Simulation summary

Formula; Symmetry; System; Method; DOS within ~0.2 eV of E_F [states/eV per atom]; Fermi-surface average of v_F [10⁵ m/s]
Pt2MgGa; P4/mmm; on the lattice of Pt2AgGa; AM05; 0.250; 8.666